Simulation summary

Within LDA on r²SCAN+rVV10 geometries, bulk monoclinic (P21/c) Hf0.5Zr0.5O2 (ordered alloy, clamped to the polar phase's lattice in its (001) plane, twofold axis a along the polar phase's long axis) (remark: not checked against measurements) is found to have an energy relative to the polar phase at that lattice of -41 meV per formula unit.